Relaxed structures from a DFT study of Ce on Y's site in YAl3N4 (Cm)

They can include metastable forms and reference structures, such as a clean host or a free molecule. Learned potentials proposed many of the starting structures, and made any amorphous part.

A periodic cell (Al27CeN36Y8, charge +1), relaxed in HSE06:
72
Lattice="0 -9.8123 0 9.1326 0 5.0285 -8.6343 -4.9061 5.0669" pbc="T T T"
Ce 0.007 -9.814 0.01
Y 0.007 -3.275 0.003
N 0.153 -8.207 1.346
N 0.149 -4.907 1.334
N 0.153 -1.606 1.348
Al 1.886 -8.166 2.101
Al 1.859 -4.905 2.084
Al 1.887 -1.644 2.102
Al -1.336 -4.907 2.448
Al -1.355 -8.172 2.471
Al -1.356 -1.641 2.472
N -1.213 -9.813 3.429
N 4.701 -8.18 3.422
N -1.209 -6.543 3.432
N 4.713 -4.906 3.424
N -1.208 -3.271 3.432
N 4.7 -1.633 3.422
N 1.295 -8.174 3.949
N 1.293 -4.904 3.949
N 1.295 -1.633 3.949
N -4.63 -9.809 3.97
N -4.629 -6.538 3.966
N -4.629 -3.269 3.966
Al 6.305 -8.156 4.449
Al 6.304 -1.652 4.449
Al -5.519 -11.445 4.476
Al 0.404 -9.81 4.464
Al -5.52 -8.176 4.476
Al 0.407 -6.538 4.458
Al -5.497 -4.904 4.474
Al 6.322 -4.904 4.452
Al 0.407 -3.271 4.458
Y 3.218 -8.178 5.044
Y -2.701 -6.543 5.049
Y 3.219 -4.906 5.032
Y -2.701 -3.269 5.049
Y 3.217 -1.635 5.045
Y -8.627 -11.444 5.07
Y -2.702 -9.813 5.055
N -2.563 -11.45 6.392
N 3.356 -9.812 6.386
N -2.564 -8.174 6.392
N 3.358 -6.538 6.38
N -2.566 -4.906 6.392
N 3.358 -3.275 6.381
N -5.822 -11.447 6.522
N 0.106 -9.811 6.506
N -5.821 -8.175 6.521
N 6.033 -8.176 6.489
N 0.108 -6.538 6.509
N -5.84 -4.905 6.505
N 6.03 -4.905 6.494
N 0.108 -3.271 6.509
N 6.033 -1.633 6.488
Al -0.858 -11.445 7.135
Al 5.06 -9.811 7.127
Al -0.858 -8.176 7.134
Al 5.064 -6.535 7.123
Al -0.855 -4.905 7.106
Al 5.064 -3.275 7.123
Al -4.042 -11.445 7.502
Al 1.875 -9.812 7.492
Al -4.042 -8.18 7.503
Al 1.878 -6.558 7.477
Al -4.041 -4.906 7.504
Al 1.877 -3.254 7.477
N 1.988 -11.45 8.49
N 1.987 -8.174 8.49
N 1.991 -4.906 8.488
N -1.413 -11.448 9.011
N -1.412 -8.171 9.011
N -1.415 -4.903 9.008

A periodic cell (Al27CeN36Y8, net moment 1 μB), relaxed in HSE06:
72
Lattice="0 -9.8123 0 9.1326 0 5.0285 -8.6343 -4.9061 5.0669" pbc="T T T"
N 0.142 -4.909 1.327
N 0.164 -8.149 1.382
N 0.164 -1.669 1.382
Al 1.876 -8.165 2.1
Al 1.847 -4.907 2.076
Al 1.876 -1.649 2.1
Al -1.329 -4.91 2.449
Al -1.336 -8.17 2.467
Al -1.336 -1.651 2.467
N -1.212 -9.817 3.438
N 4.687 -8.172 3.414
N -1.214 -6.539 3.446
N 4.705 -4.91 3.429
N -1.214 -3.282 3.446
N 4.687 -1.649 3.415
N 1.289 -4.906 3.949
N -4.624 -9.812 3.965
N 1.295 -8.175 3.968
N -4.626 -6.547 3.961
N -4.627 -3.265 3.961
N 1.294 -1.636 3.967
Al 6.301 -8.167 4.432
Al 6.301 -1.647 4.432
Al -5.519 -11.445 4.473
Al 0.404 -9.813 4.468
Al -5.519 -8.18 4.472
Al 0.401 -6.54 4.466
Al -5.505 -4.907 4.468
Al 6.32 -4.907 4.451
Al 0.401 -3.273 4.466
Ce 9.118 -9.815 5.031
Y 3.219 -8.183 5.043
Y -2.708 -6.552 5.047
Y 3.215 -4.908 5.037
Y -2.708 -3.266 5.047
Y 3.218 -1.637 5.042
Y -2.701 -9.816 5.052
N -2.565 -11.447 6.394
N 3.366 -9.816 6.383
N -2.566 -8.183 6.394
N 3.361 -6.547 6.373
N -2.582 -4.909 6.369
N 3.362 -3.271 6.374
N -5.813 -11.442 6.518
N 0.105 -9.813 6.511
N -5.813 -8.185 6.517
N 6.034 -8.178 6.491
N 0.099 -6.54 6.508
N -5.821 -4.907 6.52
N 6.027 -4.908 6.496
N 0.1 -3.275 6.508
N 6.035 -1.638 6.492
Al -0.86 -11.449 7.136
Al 5.071 -9.814 7.123
Al -0.861 -8.178 7.135
Al 5.065 -6.543 7.119
Al -0.88 -4.908 7.114
Al 5.065 -3.273 7.119
Al -4.049 -11.443 7.5
Al 1.883 -9.817 7.491
Al -4.049 -8.19 7.5
Al 1.882 -6.549 7.489
Al -4.041 -4.91 7.504
Al 1.882 -3.272 7.489
N 2.038 -4.911 8.45
N 2.001 -11.448 8.478
N 2.001 -8.185 8.477
N -1.426 -11.446 9.006
N -1.425 -8.179 9.006
N -1.501 -4.906 8.964
Y 0.505 -11.456 10.083
Y 0.506 -8.172 10.083

A periodic cell (Al27CeN36Y8, charge -1, net moment 2 μB), relaxed in HSE06 with forces of up to 0.16 eV/Å left:
72
Lattice="0 -9.8123 0 9.1326 0 5.0285 -8.6343 -4.9061 5.0669" pbc="T T T"
N 0.137 -4.907 1.308
N 0.171 -8.159 1.425
N 0.172 -1.651 1.424
Al 1.869 -8.178 2.104
Al 1.833 -4.905 2.066
Al 1.87 -1.629 2.104
Al -1.322 -4.908 2.437
Al -1.324 -8.182 2.467
Al -1.324 -1.632 2.467
N 4.698 -8.165 3.413
N -1.218 -6.537 3.441
N 4.691 -4.906 3.441
N -1.219 -3.279 3.441
N 4.697 -1.65 3.415
N -1.216 -9.813 3.473
N 1.286 -4.904 3.946
N 1.309 -11.443 3.99
N -4.617 -9.809 3.968
N 1.31 -8.176 3.991
N -4.622 -6.549 3.963
N -4.624 -3.257 3.963
Al 6.326 -8.161 4.425
Al 6.325 -1.647 4.426
Al -5.522 -11.439 4.479
Al 0.409 -9.81 4.479
Al -5.522 -8.179 4.479
Al 0.399 -6.544 4.46
Al -5.508 -4.904 4.471
Al 6.318 -4.904 4.456
Al 0.398 -3.265 4.459
Y -2.705 -13.072 5.044
Y 3.235 -11.437 5.045
Y 3.237 -8.187 5.042
Y -2.704 -6.553 5.043
Y -2.707 -9.811 5.068
Y 3.2 -4.908 5.053
N -2.568 -11.445 6.402
N 3.372 -9.813 6.386
N -2.567 -8.178 6.404
N 3.364 -6.555 6.375
N -2.583 -4.907 6.35
N 3.362 -3.26 6.377
N -5.81 -11.441 6.524
N 0.104 -9.81 6.514
N -5.811 -8.18 6.524
N 6.036 -8.177 6.496
N 0.09 -6.541 6.493
N -5.794 -4.904 6.532
N 6.019 -4.904 6.501
N 0.091 -3.267 6.492
N 6.037 -1.633 6.498
Al -0.862 -11.443 7.145
Al 5.077 -9.811 7.125
Al -0.861 -8.18 7.146
Al 5.067 -6.543 7.123
Al -0.885 -4.903 7.102
Al 5.065 -3.266 7.124
Al -4.054 -11.437 7.505
Al 1.886 -9.813 7.498
Al -4.054 -8.188 7.505
Al 1.88 -6.56 7.502
Al -4.024 -4.908 7.506
Al 1.878 -3.256 7.506
N 2.065 -4.911 8.421
N 2.014 -11.426 8.475
N 2.013 -8.201 8.475
N -1.534 -4.904 8.926
N -1.435 -11.422 9.005
N -1.435 -8.196 9.006
Ce 0.467 -4.9 10.016
Y 0.506 -11.499 10.077
Y 0.507 -8.129 10.081

A periodic cell (Al27CeN36Y8, charge -3), relaxed in HSE06:
72
Lattice="0 -9.8123 0 9.1326 0 5.0285 -8.6343 -4.9061 5.0669" pbc="T T T"
N 0.171 -4.902 1.296
N 0.241 -1.682 1.431
N -0.007 -8.174 1.549
Al 1.796 -8.187 2.027
Al 1.856 -4.895 2.079
Al 1.918 -1.65 2.137
Al -1.293 -4.897 2.432
Al -1.284 -1.654 2.46
Al -1.485 -8.179 2.62
N 4.723 -8.157 3.385
N -1.186 -3.285 3.426
N 4.748 -1.644 3.44
N -1.191 -9.927 3.505
N -1.205 -6.434 3.481
N 4.722 -4.912 3.47
N -4.7 -9.864 3.952
N 1.288 -8.178 3.984
N -4.704 -6.484 3.952
N 1.313 -4.896 3.956
N -4.583 -3.256 3.954
N 1.349 -1.648 4.019
Al -5.51 -8.176 4.448
Al 6.324 -8.153 4.418
Al 6.389 -1.628 4.435
Al -5.597 -11.521 4.477
Al 0.412 -9.826 4.488
Al 0.395 -6.537 4.463
Al 6.354 -4.924 4.466
Al -5.594 -4.813 4.479
Al 0.418 -3.267 4.465
Y -2.661 -13.059 5.049
Y -2.758 -9.77 4.996
Y 3.24 -8.178 4.981
Y -2.761 -6.585 4.991
Ce -8.618 -14.681 5.062
Y -8.561 -11.556 5.093
Y 3.222 -4.895 5.06
Y 3.279 -1.637 5.058
N 3.361 -9.788 6.349
N 3.346 -6.567 6.34
N -2.576 -4.912 6.348
N -2.565 -11.418 6.401
N -2.565 -8.181 6.422
N 5.964 -8.17 6.441
N 3.381 -3.262 6.403
N 0.108 -9.796 6.507
N -5.769 -8.189 6.538
N 0.091 -6.555 6.48
N 6.031 -4.912 6.493
N 0.083 -3.265 6.469
N 6.054 -1.629 6.493
N -5.82 -11.417 6.564
N -5.796 -4.932 6.595
Al -0.858 -11.426 7.14
Al 5.051 -9.794 7.125
Al -0.871 -8.183 7.124
Al 5.033 -6.551 7.124
Al -0.878 -4.911 7.098
Al 5.095 -3.268 7.131
Al -4.05 -11.426 7.496
Al 1.875 -9.79 7.463
Al -4.013 -8.188 7.53
Al 1.857 -6.571 7.462
Al -4.013 -4.911 7.504
Al 1.862 -3.258 7.513
N 1.965 -11.393 8.398
N 1.998 -4.947 8.355
N 2.011 -8.186 8.459
N -1.484 -14.679 8.928
N -1.381 -11.442 9.016
N -1.419 -8.212 9.005
Y 0.521 -8.124 10.062

A periodic cell (Al27CeN36Y8, charge -2, net moment 3 μB), relaxed in HSE06 with forces of up to 0.11 eV/Å left:
72
Lattice="0 -9.8123 0 9.1326 0 5.0285 -8.6343 -4.9061 5.0669" pbc="T T T"
N 0.142 -4.904 1.296
N 0.091 -8.161 1.489
N 0.092 -1.642 1.486
Al 1.839 -8.18 2.066
Al 1.832 -4.904 2.079
Al 1.838 -1.628 2.07
Al -1.328 -4.907 2.429
Al -1.394 -11.441 2.499
Al -1.395 -8.181 2.5
N 4.744 -8.168 3.43
N 4.742 -1.648 3.43
N -1.29 -9.812 3.514
N -1.251 -6.517 3.459
N 4.731 -4.907 3.453
N -1.251 -3.293 3.454
N -4.628 -6.532 3.932
N -4.623 -3.27 3.931
N 1.273 -11.443 3.987
N -4.686 -9.808 3.959
N 1.272 -8.177 3.986
N 1.27 -4.904 3.951
Al -5.576 -11.494 4.45
Al 6.362 -8.178 4.446
Al -5.579 -8.128 4.448
Al -5.59 -4.9 4.433
Al 6.36 -1.634 4.445
Al 0.363 -9.81 4.475
Al 0.375 -6.548 4.457
Al 6.365 -4.906 4.465
Al 0.374 -3.262 4.456
Y 3.222 -8.186 4.991
Ce -8.509 -4.895 5.035
Y 3.207 -4.909 5.035
Y 3.221 -1.621 4.995
Y -2.729 -13.081 5.056
Y -8.562 -11.537 5.067
Y -2.792 -9.815 5.086
Y -8.562 -8.085 5.069
Y -2.733 -6.544 5.057
N 3.36 -9.81 6.334
N 3.379 -6.571 6.328
N 3.377 -3.244 6.328
N -2.573 -11.45 6.409
N -2.574 -8.177 6.408
N -2.575 -4.908 6.38
N 0.078 -9.812 6.493
N -5.816 -8.191 6.549
N 6.014 -8.186 6.505
N 0.077 -6.551 6.472
N 6.028 -4.905 6.484
N 0.078 -3.262 6.471
N 6.016 -1.625 6.503
N -5.812 -11.429 6.551
N -5.795 -4.906 6.607
Al -0.858 -11.443 7.137
Al 5.035 -9.811 7.124
Al -0.859 -8.181 7.138
Al 5.064 -6.543 7.106
Al -0.861 -4.907 7.119
Al 5.065 -3.265 7.104
Al 1.862 -9.813 7.434
Al 1.873 -6.572 7.436
Al 1.873 -3.244 7.437
Al -4.044 -11.443 7.525
Al -4.046 -8.184 7.525
Al -4.029 -4.909 7.524
N 2.03 -4.909 8.261
N 1.983 -11.417 8.392
N 1.98 -8.211 8.391
N -1.389 -11.444 9.014
N -1.388 -8.182 9.015
N -1.451 -4.907 8.962

A periodic cell (Al27CeN36Y8, charge -1), relaxed in HSE06 with forces of up to 0.26 eV/Å left:
72
Lattice="0 -9.8123 0 9.1326 0 5.0285 -8.6343 -4.9061 5.0669" pbc="T T T"
N 0.133 -4.903 1.304
N 0.16 -8.19 1.387
N 0.163 -1.623 1.393
Al 1.865 -8.177 2.09
Al 1.826 -4.905 2.062
Al 1.869 -1.63 2.094
Al -1.33 -4.908 2.424
Al -1.34 -8.18 2.453
Al -1.341 -1.635 2.455
N 4.702 -8.165 3.417
N -1.221 -6.54 3.425
N 4.676 -4.907 3.44
N -1.222 -3.277 3.426
N 4.702 -1.649 3.42
N -1.223 -9.814 3.454
N 1.281 -4.904 3.939
N -4.625 -9.808 3.962
N 1.302 -8.174 3.968
N -4.631 -6.543 3.968
N -4.633 -3.263 3.97
N 1.302 -1.631 3.97
Al 6.33 -8.158 4.425
Al 0.393 -6.543 4.449
Al 0.393 -3.265 4.449
Al 6.331 -1.65 4.429
Al -5.528 -11.441 4.474
Al 0.403 -9.809 4.465
Al -5.528 -8.179 4.472
Al -5.525 -4.904 4.484
Al 6.304 -4.902 4.451
Y 3.228 -8.174 5.038
Y -2.704 -6.55 5.04
Y -2.704 -3.262 5.04
Y 3.228 -1.64 5.041
Y -2.712 -9.811 5.054
Y 3.188 -4.905 5.057
N -2.582 -11.444 6.392
N 3.365 -9.812 6.367
N -2.582 -8.179 6.394
N 3.337 -6.55 6.389
N -2.584 -4.906 6.36
N 3.336 -3.265 6.392
N -5.818 -11.44 6.518
N 0.094 -9.809 6.497
N -5.819 -8.179 6.518
N 6.019 -8.171 6.495
N 0.078 -6.545 6.47
N -5.795 -4.905 6.541
N 6.005 -4.905 6.498
N 0.079 -3.262 6.471
N 6.019 -1.639 6.499
Al -0.873 -11.443 7.13
Al 5.064 -9.811 7.12
Al -0.873 -8.178 7.131
Al 5.047 -6.54 7.126
Al -0.876 -4.903 7.1
Al 5.046 -3.271 7.128
Al -4.061 -11.439 7.504
Al 1.879 -9.812 7.478
Al -4.062 -8.187 7.505
Al 1.845 -6.562 7.517
Al -4.028 -4.908 7.513
Al 1.845 -3.255 7.523
N 2.029 -4.914 8.449
N 2.008 -11.412 8.466
N 2.006 -8.215 8.466
N -1.5 -4.904 8.943
N -1.445 -11.414 8.994
N -1.444 -8.203 8.995
Ce 0.472 -4.915 10.035
Y 0.497 -11.487 10.05
Y 0.499 -8.128 10.056

A periodic cell (Al27CeN36Y8, charge +1), relaxed in DD-RSH-CAM with forces of up to 0.10 eV/Å left:
72
Lattice="0 -9.8123 0 9.1326 0 5.0285 -8.6343 -4.9061 5.0669" pbc="T T T"
Ce 0.006 -0.001 0.006
N 0.151 -8.206 1.341
N 0.148 -4.907 1.334
N 0.151 -1.608 1.342
Al 1.88 -8.165 2.099
Al 1.855 -4.904 2.084
Al 1.881 -1.644 2.1
Al -1.332 -4.907 2.449
Al -1.351 -8.171 2.472
Al -1.351 -1.642 2.472
N -1.21 -9.813 3.43
N 4.705 -8.18 3.424
N -1.206 -6.542 3.434
N 4.715 -4.906 3.425
N -1.206 -3.271 3.434
N 4.704 -1.633 3.424
N 1.294 -8.173 3.948
N 1.293 -4.904 3.95
N 1.294 -1.633 3.948
N -4.629 -9.809 3.97
N -4.629 -6.538 3.966
N -4.629 -3.269 3.966
Al 6.305 -8.155 4.448
Al 6.321 -4.904 4.45
Al 6.305 -1.654 4.448
Al -5.519 -11.445 4.474
Al 0.404 -9.81 4.46
Al -5.52 -8.176 4.474
Al 0.407 -6.537 4.455
Al -5.496 -4.904 4.474
Al 0.407 -3.271 4.456
Y 3.218 -8.178 5.042
Y -2.701 -6.543 5.048
Y 3.219 -4.906 5.031
Y -2.702 -3.269 5.049
Y 3.217 -1.636 5.043
Y -8.627 -11.442 5.067
Y -2.701 -9.813 5.053
Y -8.627 -8.183 5.067
N -2.564 -11.45 6.389
N 3.355 -9.813 6.382
N -2.565 -8.175 6.389
N 3.356 -6.538 6.379
N -2.567 -4.907 6.391
N 3.356 -3.275 6.38
N -5.823 -11.447 6.526
N 0.105 -9.811 6.509
N -5.823 -8.175 6.525
N 6.031 -8.176 6.494
N 0.107 -6.538 6.514
N -5.841 -4.905 6.51
N 6.028 -4.905 6.498
N 0.107 -3.271 6.514
N 6.031 -1.633 6.493
Al -0.862 -11.444 7.134
Al 5.056 -9.811 7.127
Al -0.862 -8.177 7.134
Al 5.059 -6.535 7.123
Al -0.86 -4.905 7.105
Al 5.059 -3.275 7.123
Al -4.037 -11.445 7.503
Al 1.88 -9.813 7.491
Al -4.038 -8.18 7.504
Al 1.882 -6.559 7.479
Al -4.037 -4.906 7.506
Al 1.881 -3.254 7.479
N 1.991 -11.45 8.491
N 1.991 -8.175 8.491
N 1.993 -4.906 8.493
N -1.413 -11.447 9.011
N -1.412 -8.172 9.011
N -1.413 -4.903 9.01

A periodic cell (Al27CeN36Y8, net moment 1 μB), relaxed in DD-RSH-CAM with forces of up to 0.18 eV/Å left:
72
Lattice="0 -9.8123 0 9.1326 0 5.0285 -8.6343 -4.9061 5.0669" pbc="T T T"
N 0.142 -4.909 1.33
N 0.163 -8.127 1.386
N 0.163 -1.693 1.387
Al 1.868 -8.159 2.101
Al 1.844 -4.907 2.078
Al 1.869 -1.655 2.101
Al -1.328 -8.166 2.469
Al -1.325 -4.91 2.455
Al -1.328 -1.655 2.469
N -1.207 -9.817 3.438
N 4.682 -8.17 3.412
N 4.712 -4.91 3.43
N 4.682 -1.65 3.412
N -1.213 -6.538 3.452
N -1.213 -3.283 3.453
N -4.623 -9.812 3.965
N 1.293 -8.174 3.971
N -4.624 -6.548 3.958
N 1.29 -4.906 3.951
N -4.625 -3.264 3.958
N 1.292 -1.637 3.97
Al 6.292 -8.169 4.425
Al 6.322 -4.907 4.449
Al 6.292 -1.644 4.425
Al -5.517 -11.445 4.469
Al 0.403 -9.812 4.468
Al -5.518 -8.18 4.469
Al 0.4 -6.539 4.466
Al -5.504 -4.907 4.457
Al 0.401 -3.274 4.467
Y -2.711 -13.075 5.047
Ce 9.113 -9.817 5.03
Y 3.215 -8.185 5.042
Y -2.711 -6.555 5.047
Y 3.217 -4.907 5.034
Y 3.215 -1.637 5.041
Y -2.699 -9.816 5.051
N -2.565 -11.446 6.394
N 3.367 -9.816 6.383
N -2.566 -8.185 6.394
N 3.365 -6.549 6.365
N -2.591 -4.909 6.362
N 3.366 -3.269 6.367
N -5.812 -11.439 6.521
N 0.104 -9.813 6.519
N -5.812 -8.187 6.52
N 6.035 -8.178 6.494
N 0.099 -6.538 6.517
N -5.831 -4.907 6.52
N 6.029 -4.908 6.501
N 0.099 -3.277 6.518
N 6.036 -1.637 6.494
Al -0.863 -11.449 7.137
Al 5.069 -9.814 7.123
Al -0.864 -8.178 7.137
Al 5.063 -6.544 7.117
Al -0.893 -4.908 7.111
Al 5.064 -3.272 7.117
Al -4.045 -11.442 7.499
Al 1.89 -9.817 7.493
Al -4.046 -8.191 7.5
Al 1.894 -6.546 7.487
Al -4.043 -4.91 7.502
Al 1.894 -3.274 7.487
N 2.052 -4.91 8.439
N 2.005 -11.451 8.479
N 2.004 -8.182 8.478
N -1.424 -11.451 9.009
N -1.424 -8.174 9.008
N -1.519 -4.906 8.955
Y 0.509 -11.453 10.087
Y 0.509 -8.176 10.087

A periodic cell (Al27CeN36Y8, charge -3, net moment 2 μB), relaxed in DD-RSH-CAM:
72
Lattice="0 -9.8123 0 9.1326 0 5.0285 -8.6343 -4.9061 5.0669" pbc="T T T"
Ce 0.036 -9.745 0.048
N 0.173 -4.907 1.319
N 0.21 -1.701 1.398
N 0.01 -8.124 1.556
Al 1.805 -8.161 2.066
Al 1.863 -4.898 2.09
Al 1.898 -1.656 2.123
Al -1.298 -4.898 2.448
Al -1.299 -1.668 2.465
Al -1.479 -8.162 2.625
N 4.724 -8.164 3.381
N -1.187 -3.288 3.434
N 4.732 -1.645 3.434
N -1.182 -9.922 3.48
N -1.197 -6.43 3.498
N 4.743 -4.911 3.46
N -4.697 -6.489 3.948
N -4.691 -9.858 3.952
N 1.292 -8.174 3.997
N 1.321 -4.895 3.962
N -4.597 -3.261 3.954
N 1.333 -1.649 3.997
Al -5.508 -8.175 4.439
Al 6.32 -8.167 4.41
Al 6.351 -1.627 4.436
Al -5.582 -11.509 4.468
Al 0.41 -9.826 4.481
Al 0.402 -6.531 4.477
Al 6.364 -4.919 4.461
Al -5.589 -4.833 4.459
Al 0.416 -3.271 4.467
Y -2.671 -13.067 5.049
Y -2.742 -9.772 4.985
Y -8.594 -8.176 5.043
Y 3.251 -8.179 4.988
Y -2.759 -6.582 4.996
Y 3.24 -4.896 5.044
Y 3.258 -1.635 5.046
Y -8.56 -11.521 5.089
N 3.355 -6.56 6.338
N -2.565 -11.422 6.391
N 3.353 -9.796 6.355
N -2.565 -8.184 6.423
N 5.97 -8.175 6.435
N -2.587 -4.912 6.358
N 3.376 -3.264 6.391
N 0.105 -9.799 6.509
N -5.781 -8.188 6.535
N 0.095 -6.551 6.497
N 6.035 -4.91 6.493
N 0.08 -3.268 6.475
N 6.045 -1.631 6.492
N -5.818 -11.419 6.563
N -5.831 -4.921 6.585
Al -0.862 -11.43 7.132
Al 5.047 -9.795 7.121
Al -0.871 -8.18 7.124
Al 5.041 -6.554 7.12
Al -0.886 -4.914 7.106
Al 5.085 -3.268 7.127
Al -4.038 -11.428 7.495
Al 1.873 -9.797 7.466
Al -4.017 -8.189 7.523
Al 1.873 -6.56 7.451
Al -4.035 -4.912 7.498
Al 1.865 -3.267 7.49
N 1.969 -11.415 8.407
N 1.993 -4.941 8.359
N 2.009 -8.176 8.455
N -1.464 -4.893 8.942
N -1.375 -11.455 9.011
N -1.399 -8.181 9.015

A periodic cell (Al27CeN36Y8, charge -2, net moment 3 μB), relaxed in DD-RSH-CAM with forces of up to 0.19 eV/Å left:
72
Lattice="0 -9.8123 0 9.1326 0 5.0285 -8.6343 -4.9061 5.0669" pbc="T T T"
N 0.146 -4.905 1.304
N 0.083 -8.154 1.477
N 0.082 -1.653 1.477
N 2.833 -9.811 1.568
Al 1.831 -8.176 2.069
Al 1.835 -4.905 2.087
Al 1.832 -1.632 2.067
Al -1.327 -4.905 2.434
Al -1.391 -8.177 2.503
Al -1.392 -1.635 2.504
N 4.752 -8.164 3.432
N 4.752 -1.649 3.433
N -1.284 -9.812 3.51
N -1.251 -6.514 3.462
N 4.744 -4.907 3.458
N -1.251 -3.296 3.463
N -4.628 -6.529 3.925
N -4.629 -3.274 3.925
N 1.264 -11.446 3.986
N -4.686 -9.808 3.953
N 1.263 -8.174 3.99
N 1.269 -4.904 3.955
Al -5.58 -11.498 4.442
Al 6.36 -8.182 4.443
Al -5.579 -8.122 4.441
Al -5.603 -4.903 4.418
Al 6.36 -1.631 4.446
Al 0.363 -9.811 4.475
Al 0.37 -6.544 4.461
Al 6.371 -4.905 4.465
Al 0.372 -3.265 4.46
Y 3.219 -8.191 4.984
Y 3.209 -4.901 5.028
Y 3.218 -1.623 4.985
Y -2.737 -13.085 5.056
Y -8.557 -11.513 5.068
Y -2.792 -9.809 5.081
Y -8.555 -8.106 5.069
Y -2.738 -6.545 5.054
Ce -8.499 -4.905 5.056
N 3.362 -9.813 6.33
N 3.383 -6.571 6.318
N 3.383 -3.24 6.32
N -2.575 -11.449 6.404
N -2.575 -8.176 6.408
N -2.582 -4.909 6.379
N 0.078 -9.813 6.496
N 6.02 -8.184 6.507
N 0.071 -6.552 6.479
N 6.029 -4.906 6.483
N 0.07 -3.26 6.479
N 6.018 -1.625 6.51
N -5.812 -11.43 6.565
N -5.815 -8.194 6.564
Al -0.864 -11.442 7.137
Al 5.034 -9.808 7.12
Al -0.862 -8.183 7.138
Al 5.063 -6.547 7.102
Al -0.872 -4.907 7.119
Al 5.064 -3.263 7.103
Al 1.868 -9.811 7.432
Al 1.881 -6.566 7.424
Al 1.879 -3.247 7.422
Al -4.037 -11.44 7.529
Al -4.039 -8.185 7.532
Al -4.027 -4.907 7.531
N 2.022 -4.906 8.248
N 1.98 -11.422 8.384
N 1.98 -8.202 8.383
N -1.38 -11.451 9.018
N -1.379 -8.174 9.019
N -1.44 -4.908 8.969

A periodic cell (Al27CeN36Y8, charge -1), relaxed in DD-RSH-CAM with forces of up to 0.11 eV/Å left:
72
Lattice="0 -9.8123 0 9.1326 0 5.0285 -8.6343 -4.9061 5.0669" pbc="T T T"
N 0.131 -4.904 1.301
N 0.156 -8.215 1.386
N 0.159 -1.596 1.387
Al 1.86 -8.182 2.094
Al 1.819 -4.905 2.064
Al 1.862 -1.625 2.096
Al -1.326 -4.906 2.424
Al -1.336 -8.182 2.456
Al -1.336 -1.629 2.457
N 4.71 -8.167 3.42
N -1.216 -6.54 3.422
N 4.674 -4.906 3.442
N -1.218 -3.272 3.422
N 4.709 -1.645 3.422
N -1.223 -9.812 3.46
N 1.283 -4.905 3.941
N -4.625 -9.809 3.963
N 1.303 -8.177 3.97
N -4.63 -6.544 3.972
N -4.633 -3.265 3.973
N 1.303 -1.63 3.97
Al 6.336 -8.153 4.419
Al 0.394 -6.544 4.446
Al 6.303 -4.904 4.447
Al 0.394 -3.265 4.444
Al 6.336 -1.656 4.422
Al -5.53 -11.44 4.47
Al 0.4 -9.811 4.467
Al -5.531 -8.181 4.469
Al -5.52 -4.906 4.484
Y 3.231 -8.172 5.036
Y -2.699 -6.549 5.037
Y -2.699 -3.261 5.035
Y 3.229 -1.643 5.04
Y -2.715 -9.812 5.057
Y 3.186 -4.906 5.062
N -2.586 -11.446 6.392
N 3.362 -9.813 6.364
N -2.586 -8.177 6.393
N 3.335 -6.553 6.39
N -2.585 -4.906 6.355
N 3.333 -3.264 6.394
N -5.825 -11.442 6.522
N 0.09 -9.81 6.501
N -5.826 -8.178 6.522
N 6.018 -8.174 6.499
N 0.073 -6.545 6.467
N -5.796 -4.905 6.545
N 6.001 -4.905 6.503
N 0.075 -3.263 6.467
N 6.019 -1.637 6.503
Al -0.878 -11.444 7.131
Al 5.058 -9.811 7.121
Al -0.879 -8.179 7.132
Al 5.043 -6.54 7.128
Al -0.878 -4.903 7.088
Al 5.042 -3.271 7.13
Al 1.845 -13.06 7.526
Al -4.06 -11.44 7.506
Al 1.883 -9.812 7.481
Al -4.06 -8.184 7.507
Al 1.848 -6.569 7.519
Al -4.025 -4.906 7.511
N 2.009 -11.407 8.469
N 2.007 -8.219 8.469
N 2.027 -4.914 8.457
N -1.481 -4.905 8.943
N -1.443 -11.41 8.996
N -1.442 -8.21 8.997
Ce 0.476 -4.906 10.005
Y 0.499 -11.5 10.051
Y 0.5 -8.12 10.058

A periodic cell (Al27CeN36Y8, charge -1, net moment 2 μB), relaxed in DD-RSH-CAM:
72
Lattice="0 -9.8123 0 9.1326 0 5.0285 -8.6343 -4.9061 5.0669" pbc="T T T"
N 0.129 -4.908 1.309
N 0.162 -8.156 1.419
N 0.158 -1.663 1.422
Al 1.855 -8.175 2.101
Al 1.823 -4.907 2.067
Al 1.854 -1.634 2.101
Al -1.326 -4.908 2.439
Al -1.326 -8.174 2.467
Al -1.33 -1.641 2.47
N 4.691 -8.165 3.406
N -1.22 -6.534 3.443
N 4.684 -4.905 3.436
N -1.224 -3.283 3.443
N 4.685 -1.648 3.41
N -1.22 -9.813 3.461
N 1.283 -4.904 3.944
N 1.298 -11.443 3.986
N -4.622 -9.808 3.965
N 1.3 -8.176 3.987
N -4.63 -6.549 3.957
N -4.633 -3.259 3.96
Al 6.314 -8.16 4.406
Al 6.309 -4.901 4.446
Al 6.307 -1.648 4.411
Al -5.526 -11.439 4.47
Al 0.399 -9.81 4.474
Al -5.527 -8.18 4.468
Al 0.393 -6.542 4.457
Al -5.516 -4.905 4.46
Al 0.391 -3.268 4.456
Y -2.714 -13.069 5.038
Y 3.229 -8.181 5.034
Y -2.713 -6.554 5.036
Y 3.195 -4.905 5.047
Y 3.223 -1.632 5.04
Y -2.708 -9.811 5.058
N -2.603 -4.907 6.342
N -2.58 -11.443 6.394
N 3.365 -9.811 6.378
N -2.581 -8.178 6.397
N 3.357 -6.554 6.367
N 3.353 -3.26 6.372
N -5.819 -11.439 6.519
N 0.092 -9.809 6.513
N -5.822 -8.183 6.518
N 6.028 -8.177 6.494
N 0.08 -6.538 6.49
N -5.814 -4.905 6.53
N 6.012 -4.904 6.5
N 0.078 -3.269 6.485
N 6.026 -1.632 6.497
Al -0.875 -11.445 7.136
Al 5.066 -9.81 7.122
Al -0.876 -8.175 7.137
Al 5.057 -6.543 7.117
Al -0.902 -4.903 7.085
Al 5.054 -3.267 7.12
Al -4.061 -11.437 7.501
Al 1.885 -9.811 7.491
Al -4.064 -8.186 7.5
Al 1.878 -6.561 7.494
Al -4.04 -4.907 7.499
Al 1.871 -3.254 7.501
N 2.064 -4.912 8.407
N 2.009 -11.423 8.474
N 2.006 -8.199 8.473
N -1.542 -4.908 8.912
N -1.443 -11.422 8.999
N -1.439 -8.189 9.003
Ce 0.466 -4.907 10.008
Y 0.498 -11.496 10.068
Y 0.502 -8.135 10.078
